BiNbO4 (space group C2/c); r²SCAN; calculated band gap 2.9 eV; vs observed: BiNbO4 (phase not stated): band gap = 3.5 eV
CsClF6 (space group R-3); PBEsol+D3(BJ); calculated band gap 3.4 eV
Si3Ge2Sn (space group P3m1), -2.4% uniaxial strain along [0001]; HSE06; calculated band gap 0.5 eV
Ba2HfO4 (space group Pbam); HSE12; calculated band gap 4.9 eV
scandium(III) selenide (space group Immm), -0.5% uniaxial strain along [010]; revM06; calculated band gap 3.0 eV; vs observed: unstrained Sc2Se3 (Fddd): band gap = 2.13 eV
ZrAg2Au (space group I4/mmm); r²SCAN; calculated band gap 0.0 eV
RbCaSbBr6 (space group P312); r2SCAN+D3(BJ); calculated band gap 3.4 eV
c-zirconium(IV) nitride (space group I-43d); HISS; calculated band gap 2.0 eV; vs observed: band gap = 1.6 eV (cubic (c-Zr3N4))
HfCuSn (space group F-43m); GGA-PBEsol; calculated band gap 0.0 eV
In3GaP2Sb2 (space group C2), +1% biaxial strain in the (100) plane; MN15; calculated band gap 1.6 eV
YVN2 (space group R-3m); BLYP; calculated band gap 0.0 eV
NbTiMo4 (space group Cmm2); r2SCAN+D3(BJ)-ATM+SOC; calculated band gap 0.0 eV
PtTeSe (space group P2/m); HSE06+D3(BJ); calculated band gap 0.0 eV
In2GaAlP3Sb (space group Cm); r²SCAN; calculated band gap 0.6 eV
Y3GaN (space group Pm-3m), -0.8% uniaxial strain along [001]; LDA; calculated band gap 0.0 eV
alpha-mercury sulfide, +0.8% biaxial strain in the (11-20) plane; SCAN0; calculated band gap 3.2 eV; vs observed: unstrained HgS (red HgS, P3121): band gap = 2.1 eV
Cd4ZnHgSe6 (space group P1); MS2; calculated band gap 0.7 eV
MgTa3C (space group Pm-3m); HSE06; calculated band gap 0.0 eV
Y2Sc3In2N7 (space group R3m), -4.5% biaxial strain in the (0001) plane; GGA-PBEsol; calculated band gap 0.2 eV
NaAgLiRhH6 (space group P3m1); HSE12s; calculated band gap 3.0 eV
Mg2TaN3 (space group C2/m); GGA-PBEsol; calculated band gap 1.1 eV
GaAl3P3Sb (space group Pmm2); LAK; calculated band gap 1.4 eV
WMo2Cr (space group F-43m); sX-LDA; calculated band gap 0.0 eV
Ba4Ga4Al3Si (space group I-42m); r²SCAN; calculated band gap 0.0 eV